Calculated properties

- InGaSn5 (P4/mmm): DFT-r2SCAN ε″ (interband, 0.5 eV) 218, ε″ (interband, 0.75 eV) 112, ε″ (interband, 1 eV) 78, ε″ (interband, 1.25 eV) 57, ε″ (interband, 1.5 eV) 50, ε″ (interband, 2 eV) 25
- Sc₄InSnC₂ (P-6m2, hexagonal): DFT-r2SCAN ε″ (interband, 0.5 eV) 15, ε″ (interband, 0.75 eV) 16, ε″ (interband, 1 eV) 25, ε″ (interband, 1.25 eV) 20, ε″ (interband, 1.5 eV) 18, ε″ (interband, 2 eV) 14
- ScPd₅In₄ (P4/mmm, tetragonal): DFT-r2SCAN ε″ (interband, 0.5 eV) 65, ε″ (interband, 0.75 eV) 30, ε″ (interband, 1 eV) 17, ε″ (interband, 1.25 eV) 12, ε″ (interband, 1.5 eV) 11, ε″ (interband, 2 eV) 10
- Ti₄WIr₅ (P4/mmm, tetragonal): DFT-r2SCAN ε″ (interband, 0.5 eV) 26, ε″ (interband, 0.75 eV) 15, ε″ (interband, 1 eV) 9.4, ε″ (interband, 1.25 eV) 10, ε″ (interband, 1.5 eV) 14, ε″ (interband, 2 eV) 29